Computed values

At the HSE12+SOC level, the (010) surface of NaLiZnSe2 (space group C2/m) (4.0 Å film) shows an electron affinity (EA) of 2.28 eV.
According to r²SCAN+rVV10, the PbCs2SbH (0 1 0) surface (space group P21/m) (13.9 Å film) has an electron affinity (EA) of 2.62 eV.